| Compound | Space group | Case | Method | Substitution energy E_sub [eV] |
|---|---|---|---|---|
| PtRb₃H₅ | No. 127 | Au_Pt, 1-in-4 replacement | DFT-PBEsol | 2.1 |